{"formula": "rhombohedral Bi6IrO12", "sg": "R-3", "xc": "r2SCAN meta-GGA", "volume per atom [Å^3/atom]": 15}
{"formula": "rhombohedral RbDy2AlO5", "sg": "R32", "xc": "r2SCAN meta-GGA", "volumetric mass density [g cm⁻³]": 6.34}
{"formula": "orthorhombic Ti2RuO6", "sg": "Cmmm", "xc": "r²SCAN+U", "volumetric mass density [g cm⁻³]": 5.14, "energy above the convex hull of competing phases [meV/atom]": 31, "DOS at the Fermi level [per eV per atom]": 0.19}
{"formula": "orthorhombic Sr3Ca5Mn8O24", "sg": "Pmc21", "case": "(001) slab", "xc": "r²SCAN+U", "γ_surf [J m⁻²]": 1.4}
{"formula": "hexagonal BaRu2O5", "sg": "P-6m2", "xc": "r2SCAN meta-GGA", "volumetric mass density [g cm⁻³]": 6.84, "energy above the convex hull of competing phases [meV/atom]": 34, "cohesive energy Ec [eV/atom]": 5.30, "DOS at the Fermi level [per eV per atom]": 0.20}
{"formula": "orthorhombic CaRuGe2", "sg": "Cmcm", "case": "no spin", "xc": "r2SCAN meta-GGA", "calculated bandgap energy [eV]": 0.0}
{"formula": "trigonal PdSb2O6", "sg": "P-31m", "xc": "r2SCAN meta-GGA", "rigidity modulus [GPa]": 65, "Young's modulus E [GPa]": 169}
{"formula": "Bi2UO6", "sg": "P21/c", "xc": "r2SCAN meta-GGA", "rigidity modulus [GPa]": 44, "Young's modulus E [GPa]": 109}